At the DFT-r2SCAN level, substitutional Sn on the Ga site at a perfect screw dislocation in GaAs [F-43m, no. 216] (Burgers vector 1/2⟨110⟩, line along ⟨110⟩, core structure: glide set, reconstructed with a double period, one defect per 16.0 Å of line) shows a shortest bond length of Sn at the dislocation core in the +1 charge state of 2.59 Å, a Löwdin atomic charge of Sn at the dislocation core (defect charge state +1) of 0.36 e, a separation between the most favourable binding site and the centre of the dislocation core in charge state +1 of 1.2 Å and a percentage excess in Voronoi volume, in the pristine core, at its preferred site in charge state +1 of 5.5 %.